First-principles data

| formula | symmetry | system | method | remark | electron affinity [eV] |
|---|---|---|---|---|---|
| delta′-strontium metasilicate | - | (001) surface plane, O termination above SrO, from the bulk band edges | HSE06 | - | 1.00 |
| Ba3Sr3As2P4 | P-62m | (10-11) surface plane, half a plane of Sr termination above Ba, from the bulk band edges | r²SCAN+rVV10 | - | 2.04 |
| Y2NiAlO6 | P21/c | (001) surface plane, half a plane of O termination above NiAl, from the bulk band edges | HSE06 | - | 4.67 |
| Mg3MnH7 | P63/mmc | (10-10) surface, ending in Mg2H3 over 4 H, from the bulk band edges | HSE06 | - | 0.91 |
| Pb2(HF2)(PF6)F2 | P-1 | (111) surface plane, 3 F termination above PbF, from the bulk band edges | HSE06 | - | 2.08 |
| ordered CuIn0.5Al0.5S2 | I-42m | (001) surface plane, half a plane of Cu termination above 2 S, from the bulk band edges | HSE06 | - | 3.78 |
| AlGeO3 | P-31m | (10-10) surface, ending in AlO2 over Ge2O2, from the bulk band edges | r2SCAN | - | 2.84 |
| K6Ti2O7 | P21/c | (001) surface plane, O termination above K and TiO, from the bulk band edges | HSE06 | - | 0.71 |
| Mn2Fe(CN)6 (manganese ferrocyanide) | P-31m | (10-10) surface plane, 2 N termination above Mn, from the bulk band edges | r2SCAN | - | 2.80 |
| LaInO3 (lanthanum indate) | P63cm | (21-30) surface plane, In0.5O (out of LaInO3) termination above half a plane of O, LaIn0.5O (out of LaInO), half a plane of O and LaInO3, from the bulk band edges | HSE06 | - | 2.73 |
| NdCuW2O8 | P-1 | (001) surface, ending in half a plane of Cu over O, from the bulk band edges | r2SCAN | 4f levels left out | 4.77 |
| AlVO4 | I-4 | (112) surface, ending in half a plane of O over 2 O and AlV, from the bulk band edges | HSE06 | - | 4.64 |
| Cs2TlBr5 | Pnma | (001) surface plane, CsBr3 termination above Tl, from the bulk band edges | r²SCAN+rVV10 | - | 4.86 |
| Sr6Ni5O15 | R32 | (10-11) surface, ending in SrO over Ni, from the bulk band edges | HSE06 | - | 2.73 |
| Sr2MnSb2 | Pnma | (010) surface plane, SrSb termination above Mn, from the bulk band edges | r²SCAN+rVV10 | - | 2.95 |
| Sr4PtO6 | R-3c | (01-12) surface plane, half a plane of Sr termination above O, from the bulk band edges | r2SCAN | - | -0.84 |